First-principles data

Crystal, Symmetry, Theory, Remark, Magnetic moment per atom [Bohr magnetons per atom]
Li3In3Sn5, R3m, r2SCAN+rVV10, -, 0.00
ZnSn2VO6, R3, r2SCAN+U, the magnetic order is undecided, 0.00
TiW2O7, Imm2, r2SCAN+U+rVV10, -, 0.18
AlGe3MoN5, Pca21, r2SCAN, -, 0.00
FeInWO6, P312, r2SCAN+U, -, 0.00
Mn4Fe3Sb3, P-3m1, r2SCAN+rVV10, -, 0.00
Ga(CO3)F, I4/m, r2SCAN+rVV10, -, 0.00
Mg2BeB2C3, Amm2, r2SCAN+rVV10, -, 0.00
Zr2Nb5WFe11, P-6m2, r2SCAN, the magnetic order is undecided, 1.17
BaCo2RuO5, P1, r2SCAN+U, -, 0.06
Y2CuHfO6, P4/mmm, r2SCAN, the magnetic order is undecided, 0.09
MnIr4Ga, P-6m2, r2SCAN, -, 0.00
La2CuNiO5, C2/m, r2SCAN+U, -, 0.00
Ga5Si, Cmce, r2SCAN, -, 0.00
MgMo2O4, I-4m2, r2SCAN, -, 0.00
AgGa2As, C2, r2SCAN+rVV10, -, 0.00
K3CrH7, Fmm2, r2SCAN, -, 0.00
RuNb2O7, P21/c, r2SCAN+rVV10, -, 0.00
Fr3NaPt2BiSb3, Pm, r2SCAN+rVV10, -, 0.00
MnFeGe2, P21, r2SCAN, -, 1.19
Na2CoN, P-3m1, r2SCAN, -, 0.00
CdMnGeO4, P4122, r2SCAN+U+rVV10, -, 0.00
GeW2O6, P21/m, r2SCAN, -, 0.00
NaBaTaReO6, F-43m, r2SCAN, -, 0.00